We ran transition-state theory with Eckart tunneling on ωB97M-V//ωB97X-D3(BJ) (ωB97X-V for some structures) on WH3(O)F + SiH4 → WH4(O) + SiH3F (gas-phase ligand exchange) (remark: not checked against measurements) and found that its log₁₀[k∞(100 °C)/(cm³ molec⁻¹ s⁻¹)] is -21.2, its log₁₀[k∞(200 °C)/(cm³ molec⁻¹ s⁻¹)] is -19.5, its log₁₀[k∞(300 °C)/(cm³ molec⁻¹ s⁻¹)] is -18.4 and its log₁₀[k∞(400 °C)/(cm³ molec⁻¹ s⁻¹)] is -17.6.

When the reaction SiI* + H* → HI* + Si* on Si-terminated TaSi2(10-12) precovered with 7.9 Si per nm² (1.53 nm² cell) is calculated with rev-vdW-DF2 (remark: this method missed its lab check on clean surfaces' barriers; the clean surface's value is doubtful), the ETS(covered) − ETS(clean), both relative to the gas phase is -0.10 eV.